Relaxed structures from a DFT study of a Ga vacancy near the interface of pseudomorphic Al0.5Ga0.5N on GaN(0001)

They can include metastable forms and reference structures, such as a clean host or a free molecule. Learned potentials proposed many of the starting structures, and made any amorphous part.

A periodic cell (Al40Ga119N160, charge +2, net moment 1 μB), relaxed in r2SCAN:
319
Lattice="12.7344 0 0 0 11.0283 0 0 0 25.6158" pbc="T T T"
N 0.001 1.833 0.735
N 3.181 1.83 0.691
N 6.368 1.833 0.736
N 9.548 1.831 0.69
N 1.589 4.587 0.691
N 4.776 4.588 0.737
N 7.956 4.586 0.691
N 11.144 4.588 0.737
N 3.184 7.345 0.736
N 6.364 7.343 0.69
N 9.552 7.345 0.736
N 12.732 7.343 0.69
N 1.593 10.102 0.735
N 4.772 10.101 0.689
N 7.959 10.104 0.735
N 11.14 10.102 0.689
Ga 4.77 0.908 1.339
Ga 11.136 0.909 1.341
Ga 3.177 3.666 1.341
Ga 9.544 3.666 1.344
Ga 1.586 6.421 1.342
Ga 7.952 6.421 1.342
Ga 6.361 9.178 1.339
Ga 12.727 9.178 1.339
Ga 1.594 0.914 1.351
Ga 7.963 0.915 1.354
Ga 0.004 3.672 1.355
Ga 6.371 3.672 1.356
Ga 4.779 6.427 1.355
Ga 11.147 6.427 1.355
Ga 3.188 9.184 1.353
Ga 9.555 9.185 1.351
N 1.589 0.904 3.315
N 4.774 0.902 3.307
N 7.957 0.907 3.317
N 11.14 0.905 3.31
N 0.002 3.663 3.321
N 3.18 3.658 3.311
N 6.365 3.663 3.321
N 9.547 3.662 3.313
N 1.589 6.412 3.312
N 4.774 6.414 3.32
N 7.954 6.414 3.311
N 11.143 6.417 3.319
N 3.184 9.171 3.317
N 6.364 9.17 3.307
N 9.551 9.176 3.312
N 12.73 9.17 3.307
Ga 3.183 1.818 3.929
Ga 6.364 1.823 3.938
Ga 9.55 1.824 3.939
Ga 12.732 1.824 3.938
Ga 1.593 4.577 3.943
Ga 4.77 4.576 3.939
Ga 7.956 4.578 3.944
Ga 11.141 4.577 3.941
Ga 0.001 7.333 3.939
Ga 3.181 7.331 3.938
Ga 6.365 7.333 3.939
Ga 9.548 7.336 3.932
Ga 1.587 10.09 3.928
Ga 4.776 10.091 3.932
Ga 7.957 10.093 3.93
Ga 11.141 10.094 3.933
N 0.001 1.822 5.915
N 3.181 1.803 5.897
N 6.36 1.822 5.915
N 9.548 1.819 5.907
N 1.6 4.564 5.922
N 4.761 4.563 5.92
N 7.95 4.569 5.918
N 11.146 4.568 5.916
N 0.005 7.32 5.911
N 3.181 7.32 5.914
N 6.358 7.32 5.911
N 9.548 7.328 5.9
N 1.587 10.083 5.896
N 4.775 10.083 5.899
N 7.955 10.088 5.898
N 11.142 10.088 5.899
Ga 1.591 0.889 6.516
Ga 4.77 0.889 6.518
Ga 7.956 0.897 6.522
Ga 11.14 0.897 6.521
Ga 3.181 3.622 6.524
Ga 0.006 3.658 6.541
Ga 6.355 3.658 6.541
Ga 9.548 3.655 6.534
Ga 1.592 6.4 6.537
Ga 4.769 6.4 6.536
Ga 7.958 6.411 6.527
Ga 11.138 6.41 6.526
Ga 3.18 9.164 6.511
Ga 6.367 9.163 6.517
Ga 9.548 9.168 6.519
Ga 12.73 9.163 6.516
N 1.587 0.875 8.492
N 4.771 0.876 8.492
N 7.95 0.901 8.492
N 11.144 0.901 8.489
N 3.18 3.564 8.532
N 0.034 3.667 8.543
N 6.326 3.666 8.543
N 9.547 3.661 8.505
N 1.602 6.373 8.53
N 4.759 6.373 8.533
N 7.956 6.406 8.492
N 11.139 6.406 8.494
N 6.367 9.149 8.482
N 12.728 9.149 8.481
N 3.18 9.156 8.475
N 9.547 9.168 8.486
Ga 0.001 1.809 9.105
Ga 6.356 1.809 9.107
Ga 9.548 1.817 9.111
Ga 1.658 4.541 9.13
Ga 4.702 4.54 9.129
Ga 7.947 4.577 9.123
Ga 11.147 4.576 9.125
Ga 3.179 7.337 9.114
Ga 6.367 7.317 9.11
Ga 9.546 7.331 9.114
Ga 12.73 7.317 9.109
Ga 1.581 10.059 9.097
Ga 4.78 10.06 9.095
Ga 7.954 10.084 9.106
Ga 11.141 10.085 9.102
Ga 3.179 1.728 9.178
N 4.776 10.085 11.05
N 0.062 1.827 11.065
N 6.293 1.827 11.068
N 9.55 1.829 11.071
N 7.891 4.573 11.087
N 11.199 4.571 11.091
N 0.015 7.318 11.071
N 6.348 7.317 11.072
N 9.545 7.329 11.078
N 3.178 7.376 11.073
N 1.586 10.084 11.055
N 7.948 10.097 11.067
N 11.147 10.099 11.061
N 1.942 4.542 11.264
N 4.415 4.535 11.273
Ga 1.697 0.911 11.617
Ga 4.67 0.904 11.631
Ga 7.941 0.908 11.697
Ga 11.156 0.906 11.706
Ga 0.047 3.622 11.744
Ga 6.312 3.622 11.747
Ga 9.544 3.662 11.713
Ga 7.95 6.421 11.725
Ga 11.145 6.423 11.714
Ga 4.74 6.508 11.744
Ga 3.182 9.21 11.697
Ga 6.365 9.185 11.712
Ga 9.55 9.182 11.7
Ga 12.728 9.187 11.71
Ga 1.619 6.511 11.754
N 3.176 4.099 11.864
N 3.153 3.835 13.323
N 4.73 0.935 13.607
N 1.636 0.976 13.578
N 7.983 0.957 13.64
N 3.213 9.239 13.64
N 9.581 9.225 13.647
N 11.116 0.921 13.663
N 0.032 3.716 13.655
N 6.391 3.713 13.659
N 9.517 3.675 13.669
N 7.923 6.433 13.681
N 1.556 6.479 13.683
N 4.805 6.512 13.664
N 11.174 6.47 13.657
N 6.335 9.199 13.669
N 12.703 9.201 13.668
Al 3.185 1.846 14.157
Al 1.546 4.675 14.216
Ga 4.818 4.673 14.245
Al 4.773 10.136 14.243
Ga 0.004 1.848 14.259
Ga 6.365 1.846 14.265
Al 9.55 1.854 14.256
Al 7.967 4.617 14.267
Ga 11.13 4.619 14.28
Ga 3.182 7.407 14.303
Al 6.383 7.393 14.276
Ga 9.55 7.374 14.282
Al 12.715 7.394 14.275
Ga 1.593 10.139 14.256
Ga 7.964 10.129 14.275
Al 11.138 10.13 14.26
N 3.15 1.885 16.05
N 9.518 1.837 16.144
N 1.577 4.597 16.093
N 7.925 4.595 16.149
N 4.739 10.127 16.131
N 11.109 10.11 16.147
N 0.033 1.875 16.202
N 6.393 1.874 16.207
N 4.792 4.635 16.18
N 11.175 4.632 16.222
N 3.212 7.402 16.234
N 6.334 7.359 16.156
N 9.58 7.388 16.229
N 12.701 7.358 16.155
N 7.989 10.147 16.223
N 1.625 10.164 16.203
Ga 4.759 0.95 16.781
Al 7.964 0.94 16.797
Ga 11.134 0.933 16.802
Al 1.603 0.958 16.77
Al 0.01 3.698 16.779
Ga 3.175 3.702 16.794
Al 6.371 3.697 16.786
Ga 9.543 3.687 16.808
Ga 7.952 6.449 16.812
Ga 1.584 6.454 16.802
Al 4.78 6.466 16.798
Al 11.146 6.457 16.805
Al 3.188 9.23 16.797
Ga 6.357 9.216 16.807
Al 9.556 9.212 16.803
Ga 12.728 9.216 16.806
N 4.735 0.924 18.733
N 1.637 0.964 18.66
N 7.991 0.957 18.683
N 0.042 3.715 18.668
N 3.151 3.675 18.737
N 6.396 3.715 18.672
N 1.561 6.427 18.748
N 4.809 6.466 18.681
N 11.178 6.47 18.689
N 3.218 9.231 18.681
N 9.586 9.228 18.689
N 11.114 0.919 18.752
N 9.519 3.673 18.756
N 7.926 6.431 18.759
N 6.331 9.191 18.755
N 12.707 9.192 18.754
Ga 0.013 1.861 19.327
Al 3.179 1.854 19.331
Ga 6.372 1.86 19.33
Al 9.546 1.85 19.334
Al 1.587 4.608 19.333
Ga 4.783 4.616 19.337
Al 7.953 4.607 19.333
Ga 11.154 4.614 19.334
Ga 3.191 7.374 19.333
Al 6.362 7.366 19.334
Ga 9.559 7.373 19.341
Al 12.73 7.366 19.333
Ga 1.602 10.137 19.332
Al 4.768 10.127 19.33
Ga 7.966 10.13 19.338
Al 11.139 10.123 19.335
N 3.148 1.829 21.218
N 9.515 1.826 21.222
N 1.558 4.583 21.219
N 7.921 4.582 21.221
N 6.33 7.341 21.222
N 12.7 7.341 21.221
N 4.739 10.102 21.218
N 11.108 10.098 21.223
N 0.034 1.866 21.284
N 6.396 1.865 21.286
N 4.805 4.622 21.29
N 11.176 4.62 21.29
N 3.215 7.381 21.288
N 9.582 7.378 21.296
N 1.624 10.141 21.288
N 7.989 10.136 21.293
Al 1.597 0.932 21.869
Ga 4.765 0.924 21.869
Al 7.963 0.93 21.868
Ga 11.135 0.923 21.867
Al 0.005 3.686 21.868
Ga 3.174 3.68 21.871
Al 6.371 3.686 21.869
Ga 9.542 3.679 21.867
Ga 1.583 6.437 21.868
Al 4.779 6.445 21.869
Ga 7.949 6.436 21.869
Al 11.148 6.443 21.869
Al 3.188 9.203 21.866
Ga 6.356 9.194 21.868
Al 9.555 9.201 21.87
Ga 12.726 9.194 21.867
N 1.627 0.942 23.763
N 4.74 0.901 23.826
N 7.993 0.942 23.763
N 11.109 0.901 23.825
N 0.036 3.698 23.762
N 3.149 3.657 23.827
N 6.402 3.698 23.763
N 9.516 3.658 23.826
N 1.558 6.414 23.826
N 7.924 6.414 23.827
N 4.81 6.455 23.763
N 11.178 6.455 23.763
N 3.219 9.212 23.761
N 6.332 9.171 23.826
N 9.586 9.213 23.765
N 12.701 9.171 23.826
Ga 0.004 1.842 24.396
Al 3.18 1.837 24.404
Ga 6.372 1.842 24.396
Al 9.547 1.837 24.403
Al 1.588 4.593 24.404
Ga 4.78 4.599 24.396
Al 7.955 4.593 24.404
Ga 11.147 4.598 24.396
Ga 3.188 7.356 24.395
Al 6.363 7.35 24.403
Ga 9.555 7.355 24.395
Al 12.731 7.35 24.403
Ga 1.596 10.113 24.395
Al 4.771 10.107 24.403
Ga 7.963 10.113 24.395
Al 11.14 10.108 24.402

A periodic cell (Al40Ga119N160, charge +2, net moment 1 μB), relaxed in r2SCAN:
319
Lattice="12.7344 0 0 0 11.0283 0 0 0 25.6158" pbc="T T T"
N 0.001 1.84 0.727
N 3.181 1.838 0.682
N 6.368 1.84 0.727
N 9.548 1.838 0.682
N 1.589 4.595 0.682
N 4.776 4.597 0.727
N 7.957 4.595 0.682
N 11.143 4.597 0.727
N 3.184 7.354 0.727
N 6.365 7.352 0.682
N 9.552 7.354 0.728
N 12.731 7.352 0.682
N 1.592 10.111 0.727
N 4.773 10.109 0.682
N 7.96 10.111 0.728
N 11.14 10.108 0.683
Ga 1.597 0.922 1.343
Ga 4.77 0.916 1.33
Ga 7.965 0.922 1.344
Ga 11.137 0.916 1.331
Ga 0.005 3.68 1.343
Ga 3.178 3.674 1.33
Ga 6.373 3.68 1.343
Ga 9.546 3.673 1.331
Ga 1.586 6.431 1.331
Ga 4.781 6.437 1.343
Ga 7.954 6.431 1.332
Ga 11.148 6.437 1.344
Ga 3.189 9.194 1.343
Ga 6.362 9.188 1.331
Ga 9.556 9.193 1.345
Ga 12.729 9.188 1.331
N 1.591 0.922 3.301
N 4.772 0.919 3.293
N 7.96 0.921 3.301
N 11.138 0.919 3.294
N -0.001 3.679 3.301
N 3.18 3.677 3.293
N 6.368 3.679 3.301
N 9.547 3.676 3.294
N 1.588 6.435 3.293
N 4.776 6.437 3.301
N 7.956 6.434 3.295
N 11.142 6.436 3.302
N 3.183 9.194 3.3
N 6.364 9.191 3.294
N 9.551 9.192 3.303
N 12.73 9.191 3.295
Ga 3.181 1.84 3.931
Ga 6.363 1.839 3.928
Ga 9.548 1.84 3.935
Ga 12.729 1.839 3.928
Ga 1.589 4.598 3.931
Ga 4.771 4.597 3.928
Ga 7.957 4.598 3.934
Ga 11.137 4.596 3.931
Ga 3.179 7.355 3.928
Ga 6.365 7.355 3.934
Ga 9.546 7.353 3.933
Ga 12.731 7.355 3.934
Ga 1.587 10.11 3.93
Ga 4.773 10.111 3.933
Ga 7.954 10.11 3.932
Ga 11.14 10.111 3.935
N 3.184 1.839 5.886
N 6.369 1.838 5.883
N 9.551 1.84 5.89
N 12.733 1.839 5.884
N 1.591 4.598 5.886
N 4.776 4.598 5.884
N 7.961 4.597 5.888
N 11.142 4.597 5.887
N -0.001 7.354 5.889
N 3.183 7.357 5.883
N 6.369 7.355 5.888
N 9.551 7.352 5.89
N 1.591 10.11 5.886
N 4.776 10.111 5.888
N 7.959 10.11 5.889
N 11.143 10.11 5.891
Ga 1.591 0.92 6.524
Ga 4.779 0.92 6.523
Ga 7.96 0.919 6.528
Ga 11.144 0.92 6.529
Ga 0 3.676 6.524
Ga 3.185 3.678 6.517
Ga 6.37 3.676 6.522
Ga 9.553 3.677 6.53
Ga 1.594 6.437 6.524
Ga 4.776 6.437 6.522
Ga 7.96 6.434 6.53
Ga 11.144 6.433 6.531
Ga 0.002 9.191 6.53
Ga 3.185 9.193 6.529
Ga 6.369 9.192 6.529
Ga 9.552 9.19 6.529
N 1.588 0.924 8.474
N 4.778 0.924 8.472
N 7.959 0.919 8.482
N 11.142 0.919 8.48
N 0 3.675 8.474
N 3.184 3.68 8.472
N 6.368 3.674 8.472
N 9.551 3.678 8.481
N 1.595 6.438 8.472
N 4.771 6.439 8.472
N 7.957 6.433 8.482
N 11.144 6.433 8.485
N 0.001 9.192 8.482
N 3.183 9.198 8.483
N 6.366 9.193 8.481
N 9.55 9.189 8.483
Ga 6.365 1.84 9.121
Ga 9.55 1.839 9.121
Ga 12.732 1.84 9.122
Ga 3.183 1.853 9.11
Ga 1.601 4.593 9.113
Ga 4.765 4.593 9.106
Ga 7.955 4.594 9.122
Ga 11.145 4.593 9.126
Ga 9.548 7.35 9.125
Ga 0.004 7.352 9.124
Ga 3.181 7.357 9.122
Ga 6.362 7.353 9.122
Ga 1.589 10.117 9.126
Ga 4.775 10.118 9.123
Ga 7.956 10.108 9.124
Ga 11.142 10.11 9.122
N 3.188 1.665 11.016
N 1.445 4.687 11.018
N 4.935 4.69 11.012
N 6.376 1.833 11.076
N 9.553 1.838 11.072
N 12.722 1.833 11.077
N 7.967 4.593 11.073
N 11.136 4.59 11.079
N 9.549 7.347 11.079
N 0 7.361 11.074
N 3.181 7.369 11.077
N 6.371 7.362 11.073
N 1.582 10.11 11.08
N 4.785 10.113 11.074
N 7.961 10.107 11.077
N 11.141 10.11 11.072
Ga 1.573 0.93 11.728
Ga 4.797 0.928 11.739
Ga 7.967 0.916 11.714
Ga 11.136 0.915 11.725
Ga 0.001 3.658 11.727
Ga 6.376 3.655 11.727
Ga 9.551 3.67 11.726
Ga 1.607 6.449 11.738
Ga 7.955 6.429 11.722
Ga 11.147 6.43 11.711
Ga 4.761 6.456 11.727
Ga 3.185 9.207 11.713
Ga 6.371 9.193 11.726
Ga 9.553 9.186 11.713
Ga 12.728 9.193 11.726
N 1.615 0.933 13.667
N 4.753 0.896 13.69
N 7.991 0.937 13.663
N 11.111 0.902 13.687
N 0.022 3.692 13.667
N 6.405 3.691 13.666
N 9.519 3.657 13.686
N 1.558 6.428 13.689
N 7.928 6.415 13.684
N 4.806 6.462 13.666
N 11.173 6.452 13.661
N 3.215 9.212 13.663
N 6.34 9.173 13.686
N 9.582 9.209 13.662
N 12.7 9.175 13.686
N 3.153 3.66 13.873
Ga -0.001 1.839 14.291
Al 3.185 1.816 14.262
Ga 6.37 1.838 14.292
Al 9.551 1.838 14.273
Al 1.572 4.61 14.261
Ga 4.786 4.603 14.266
Al 7.962 4.596 14.272
Ga 11.138 4.597 14.285
Ga 3.184 7.357 14.29
Al 6.37 7.355 14.272
Ga 9.551 7.353 14.282
Al 12.729 7.357 14.272
Ga 1.59 10.107 14.286
Al 4.778 10.106 14.273
Ga 7.962 10.111 14.285
Al 11.14 10.111 14.272
N 3.151 1.808 16.168
N 9.517 1.819 16.167
N 0.027 1.855 16.244
N 6.398 1.855 16.244
N 1.548 4.583 16.167
N 4.811 4.617 16.24
N 7.927 4.577 16.166
N 11.169 4.613 16.241
N 6.336 7.335 16.166
N 12.698 7.335 16.166
N 3.212 7.371 16.244
N 9.579 7.37 16.239
N 1.619 10.125 16.241
N 4.743 10.088 16.167
N 7.989 10.127 16.241
N 11.108 10.091 16.166
Al 1.593 0.919 16.807
Ga 4.769 0.913 16.812
Al 7.964 0.921 16.808
Ga 11.132 0.914 16.812
Al 0 3.679 16.807
Ga 3.174 3.672 16.791
Al 6.372 3.68 16.806
Ga 9.541 3.672 16.812
Ga 1.581 6.432 16.811
Al 4.78 6.437 16.805
Ga 7.951 6.429 16.81
Al 11.145 6.436 16.806
Al 3.187 9.194 16.808
Ga 6.36 9.186 16.812
Al 9.554 9.193 16.806
Ga 12.724 9.186 16.812
N 1.624 0.939 18.702
N 7.993 0.939 18.702
N 0.032 3.696 18.701
N 6.401 3.696 18.701
N 4.809 6.454 18.701
N 11.175 6.454 18.701
N 3.217 9.211 18.702
N 9.584 9.21 18.701
N 4.743 0.9 18.771
N 11.109 0.9 18.772
N 3.15 3.658 18.761
N 9.517 3.658 18.771
N 1.558 6.416 18.771
N 7.926 6.415 18.77
N 6.335 9.172 18.771
N 12.701 9.172 18.771
Ga 0.006 1.842 19.337
Al 3.178 1.837 19.332
Ga 6.373 1.843 19.336
Al 9.545 1.835 19.337
Al 1.587 4.592 19.331
Ga 4.779 4.598 19.332
Al 7.953 4.593 19.336
Ga 11.148 4.6 19.337
Al 6.362 7.349 19.336
Al 12.728 7.35 19.336
Ga 3.19 7.357 19.336
Ga 9.557 7.356 19.337
Ga 1.597 10.113 19.337
Al 4.77 10.107 19.337
Ga 7.965 10.113 19.337
Al 11.136 10.106 19.337
N 3.147 1.818 21.229
N 9.514 1.818 21.233
N 1.555 4.575 21.229
N 7.922 4.575 21.232
N 6.331 7.332 21.232
N 12.697 7.332 21.232
N 4.739 10.089 21.232
N 11.106 10.089 21.233
N 0.029 1.856 21.301
N 6.397 1.856 21.301
N 4.804 4.613 21.298
N 11.172 4.613 21.301
N 3.213 7.37 21.301
N 9.58 7.37 21.301
N 1.621 10.127 21.302
N 7.989 10.127 21.302
Al 1.594 0.922 21.863
Ga 4.765 0.915 21.861
Al 7.961 0.921 21.864
Ga 11.133 0.914 21.862
Al 0.003 3.679 21.863
Ga 3.174 3.671 21.86
Al 6.369 3.679 21.863
Ga 9.541 3.671 21.862
Ga 1.582 6.428 21.861
Al 4.777 6.435 21.863
Ga 7.949 6.428 21.862
Al 11.145 6.435 21.864
Al 3.186 9.192 21.864
Ga 6.357 9.185 21.862
Al 9.553 9.192 21.864
Ga 12.724 9.185 21.862
N 1.625 0.94 23.764
N 4.739 0.9 23.826
N 7.992 0.94 23.765
N 11.107 0.899 23.828
N 0.033 3.697 23.764
N 3.147 3.657 23.826
N 6.4 3.697 23.764
N 9.515 3.657 23.827
N 1.556 6.414 23.826
N 7.923 6.414 23.827
N 4.809 6.454 23.763
N 11.176 6.454 23.765
N 3.217 9.211 23.764
N 6.331 9.171 23.827
N 9.584 9.211 23.765
N 12.698 9.171 23.827
Ga 0.002 1.841 24.383
Al 3.179 1.837 24.392
Ga 6.369 1.841 24.383
Al 9.546 1.837 24.392
Al 1.587 4.594 24.392
Ga 4.777 4.598 24.383
Al 7.954 4.594 24.392
Ga 11.145 4.598 24.383
Ga 3.186 7.354 24.383
Al 6.362 7.351 24.392
Ga 9.553 7.355 24.384
Al 12.73 7.351 24.392
Ga 1.594 10.112 24.383
Al 4.771 10.108 24.392
Ga 7.961 10.112 24.384
Al 11.138 10.108 24.393

A periodic cell (Al40Ga119N160, charge +3), relaxed in r2SCAN:
319
Lattice="12.7344 0 0 0 11.0283 0 0 0 25.6158" pbc="T T T"
N 0.003 1.839 0.727
N 3.183 1.836 0.682
N 6.37 1.839 0.728
N 9.551 1.836 0.683
N 1.591 4.594 0.682
N 4.779 4.596 0.726
N 7.959 4.594 0.683
N 11.146 4.596 0.727
N -0.001 7.351 0.683
N 3.187 7.353 0.727
N 6.367 7.351 0.684
N 9.554 7.353 0.728
N 1.595 10.11 0.727
N 4.775 10.108 0.683
N 7.962 10.11 0.728
N 11.142 10.107 0.683
Ga 1.601 0.921 1.343
Ga 4.773 0.915 1.331
Ga 7.968 0.921 1.344
Ga 11.141 0.914 1.332
Ga 0.009 3.678 1.343
Ga 3.182 3.672 1.329
Ga 6.376 3.678 1.343
Ga 9.549 3.672 1.332
Ga 1.59 6.429 1.331
Ga 4.784 6.436 1.342
Ga 7.957 6.429 1.332
Ga 11.152 6.435 1.344
Ga 3.192 9.192 1.343
Ga 6.365 9.186 1.332
Ga 9.56 9.192 1.345
Ga 12.732 9.186 1.332
N 1.59 0.925 3.301
N 4.771 0.922 3.294
N 7.959 0.924 3.302
N 11.137 0.921 3.295
N 3.179 3.68 3.292
N 6.367 3.682 3.301
N 9.546 3.679 3.295
N 12.732 3.682 3.301
N 1.586 6.437 3.294
N 4.774 6.44 3.301
N 7.954 6.437 3.296
N 11.141 6.439 3.303
N 3.182 9.198 3.302
N 6.362 9.194 3.296
N 9.549 9.195 3.304
N 12.729 9.194 3.296
Ga 3.18 1.844 3.928
Ga 6.362 1.841 3.926
Ga 9.548 1.842 3.934
Ga 12.728 1.841 3.926
Ga 1.588 4.6 3.928
Ga 4.769 4.599 3.924
Ga 7.956 4.599 3.932
Ga 11.137 4.598 3.929
Ga 3.178 7.357 3.925
Ga 6.364 7.356 3.931
Ga 9.545 7.355 3.931
Ga 12.731 7.357 3.933
Ga 1.586 10.114 3.929
Ga 4.771 10.115 3.932
Ga 7.954 10.112 3.931
Ga 11.139 10.114 3.934
N 3.18 1.847 5.886
N 6.365 1.843 5.883
N 9.547 1.845 5.89
N 12.729 1.844 5.883
N 1.588 4.603 5.886
N 4.771 4.602 5.884
N 7.956 4.603 5.89
N 11.138 4.602 5.888
N 3.179 7.362 5.883
N 6.364 7.36 5.89
N 9.547 7.357 5.89
N 12.73 7.36 5.89
N 1.588 10.118 5.888
N 4.772 10.117 5.891
N 7.955 10.114 5.889
N 11.139 10.115 5.891
Ga 1.588 0.928 6.519
Ga 4.774 0.928 6.519
Ga 7.957 0.924 6.525
Ga 11.141 0.924 6.525
Ga 3.181 3.685 6.515
Ga 6.365 3.68 6.516
Ga 9.549 3.681 6.525
Ga 12.732 3.68 6.519
Ga 1.591 6.441 6.519
Ga 4.771 6.441 6.517
Ga 7.957 6.439 6.526
Ga 11.141 6.439 6.527
Ga -0.001 9.198 6.526
Ga 3.18 9.198 6.525
Ga 6.365 9.197 6.526
Ga 9.549 9.195 6.527
N 1.584 0.931 8.475
N 4.773 0.931 8.474
N 7.954 0.923 8.48
N 11.136 0.923 8.479
N 3.177 3.688 8.477
N 6.364 3.677 8.47
N 9.545 3.681 8.48
N 12.727 3.68 8.473
N 1.591 6.446 8.471
N 4.766 6.446 8.47
N 7.952 6.439 8.482
N 11.139 6.439 8.484
N 3.178 9.204 8.483
N 6.361 9.198 8.481
N 9.545 9.194 8.482
N 12.732 9.199 8.481
Ga 6.363 1.843 9.12
Ga 9.545 1.842 9.119
Ga 12.724 1.844 9.119
Ga 3.179 1.858 9.127
Ga 1.588 4.604 9.124
Ga 4.767 4.602 9.119
Ga 7.95 4.6 9.116
Ga 11.138 4.6 9.12
Ga -0.001 7.358 9.118
Ga 3.177 7.364 9.117
Ga 6.359 7.357 9.118
Ga 9.544 7.356 9.12
Ga 1.586 10.123 9.122
Ga 4.77 10.123 9.119
Ga 7.953 10.112 9.121
Ga 11.136 10.114 9.119
N 3.188 1.671 11.022
N 1.427 4.698 11.018
N 4.938 4.691 11.008
N 6.373 1.835 11.076
N 9.55 1.837 11.07
N 12.722 1.837 11.076
N 7.968 4.599 11.068
N 11.121 4.597 11.074
N 3.182 7.368 11.075
N 6.375 7.371 11.069
N 9.546 7.351 11.075
N 12.731 7.366 11.069
N 1.581 10.106 11.076
N 4.783 10.114 11.07
N 7.958 10.109 11.075
N 11.138 10.11 11.07
Ga 1.583 0.94 11.726
Ga 4.787 0.937 11.738
Ga 7.964 0.917 11.716
Ga 11.136 0.917 11.726
Ga 0.006 3.665 11.726
Ga 6.358 3.66 11.725
Ga 9.548 3.66 11.734
Ga 1.607 6.444 11.737
Ga 4.764 6.441 11.721
Ga 7.956 6.433 11.725
Ga 11.145 6.435 11.714
Ga 3.186 9.207 11.714
Ga 6.373 9.2 11.733
Ga 9.551 9.191 11.716
Ga 12.726 9.202 11.733
N 1.614 0.931 13.665
N 4.752 0.894 13.689
N 7.99 0.936 13.662
N 11.109 0.901 13.684
N 0.018 3.692 13.665
N 6.402 3.69 13.665
N 9.516 3.655 13.685
N 1.557 6.428 13.687
N 7.927 6.414 13.682
N 4.806 6.457 13.663
N 11.172 6.451 13.659
N 3.215 9.211 13.661
N 6.339 9.172 13.686
N 9.58 9.208 13.661
N 12.698 9.175 13.685
N 3.149 3.655 13.902
Al 3.184 1.816 14.261
Ga 6.371 1.835 14.291
Al 9.549 1.836 14.276
Ga 12.73 1.837 14.29
Al 1.572 4.607 14.257
Ga 4.777 4.597 14.262
Al 7.96 4.596 14.274
Ga 11.135 4.598 14.287
Ga 3.183 7.357 14.288
Al 6.37 7.353 14.274
Ga 9.55 7.353 14.285
Al 12.727 7.357 14.274
Ga 1.589 10.105 14.288
Al 4.778 10.104 14.276
Ga 7.962 10.109 14.289
Al 11.138 10.11 14.276
N 3.152 1.807 16.177
N 9.517 1.817 16.167
N 0.026 1.852 16.241
N 6.399 1.851 16.242
N 1.551 4.58 16.174
N 4.811 4.614 16.245
N 7.928 4.575 16.165
N 11.168 4.611 16.239
N 6.337 7.333 16.164
N 12.699 7.332 16.165
N 3.213 7.37 16.24
N 9.58 7.367 16.238
N 1.619 10.122 16.241
N 4.744 10.086 16.167
N 7.99 10.124 16.241
N 11.108 10.088 16.166
Al 1.587 0.913 16.808
Ga 4.775 0.907 16.814
Al 7.966 0.917 16.81
Ga 11.131 0.91 16.815
Ga 3.175 3.669 16.799
Al 6.379 3.675 16.805
Ga 9.542 3.668 16.814
Al 12.729 3.673 16.806
Ga 1.582 6.436 16.811
Al 4.782 6.442 16.805
Ga 7.952 6.427 16.813
Al 11.145 6.434 16.808
Al 3.188 9.193 16.809
Ga 6.362 9.183 16.814
Al 9.555 9.189 16.809
Ga 12.722 9.184 16.813
N 1.627 0.936 18.701
N 7.994 0.936 18.703
N 0.035 3.693 18.7
N 6.401 3.693 18.7
N 4.811 6.449 18.699
N 11.177 6.45 18.701
N 3.219 9.207 18.701
N 9.586 9.207 18.702
N 4.745 0.897 18.771
N 11.111 0.897 18.771
N 3.153 3.655 18.764
N 9.52 3.654 18.771
N 1.561 6.412 18.77
N 7.928 6.412 18.77
N 6.337 9.168 18.77
N 12.703 9.169 18.771
Ga 0.007 1.838 19.338
Al 3.18 1.834 19.334
Ga 6.377 1.839 19.338
Al 9.547 1.832 19.338
Al 1.59 4.588 19.334
Ga 4.782 4.595 19.337
Al 7.956 4.591 19.337
Ga 11.149 4.598 19.338
Al 6.366 7.346 19.337
Al 12.728 7.347 19.337
Ga 3.192 7.353 19.337
Ga 9.559 7.354 19.339
Ga 1.599 10.108 19.339
Al 4.773 10.101 19.337
Ga 7.968 10.109 19.34
Al 11.138 10.103 19.338
N 3.151 1.815 21.23
N 9.518 1.814 21.233
N 1.559 4.571 21.229
N 7.926 4.571 21.232
N 6.334 7.328 21.231
N 12.702 7.328 21.232
N 4.743 10.086 21.232
N 11.11 10.085 21.233
N 0.034 1.852 21.301
N 6.4 1.853 21.301
N 4.808 4.609 21.3
N 11.176 4.609 21.301
N 3.217 7.365 21.3
N 9.584 7.366 21.302
N 1.625 10.123 21.301
N 7.992 10.123 21.302
Al 1.599 0.917 21.863
Ga 4.769 0.911 21.863
Al 7.966 0.917 21.865
Ga 11.136 0.91 21.863
Al 0.006 3.675 21.863
Ga 3.178 3.668 21.862
Al 6.373 3.675 21.864
Ga 9.544 3.667 21.863
Ga 1.586 6.424 21.863
Al 4.782 6.431 21.864
Ga 7.953 6.424 21.863
Al 11.148 6.431 21.864
Al 3.19 9.189 21.864
Ga 6.361 9.181 21.863
Al 9.557 9.188 21.866
Ga 12.728 9.181 21.863
N 1.629 0.936 23.764
N 4.743 0.896 23.827
N 7.995 0.937 23.765
N 11.111 0.896 23.828
N 0.037 3.693 23.764
N 3.151 3.653 23.826
N 6.404 3.693 23.765
N 9.519 3.653 23.828
N 1.56 6.41 23.827
N 7.927 6.41 23.828
N 4.812 6.451 23.764
N 11.18 6.45 23.765
N 3.22 9.208 23.764
N 6.335 9.167 23.828
N 9.588 9.208 23.766
N 12.703 9.167 23.828
Ga 0.006 1.837 24.383
Al 3.183 1.833 24.391
Ga 6.373 1.837 24.384
Al 9.55 1.833 24.392
Al 1.591 4.59 24.391
Ga 4.782 4.594 24.382
Al 7.959 4.59 24.392
Ga 11.149 4.594 24.383
Al 0 7.347 24.392
Al 6.367 7.347 24.392
Ga 3.19 7.351 24.383
Ga 9.557 7.351 24.383
Ga 1.598 10.108 24.382
Al 4.775 10.104 24.392
Ga 7.965 10.108 24.384
Al 11.142 10.104 24.392
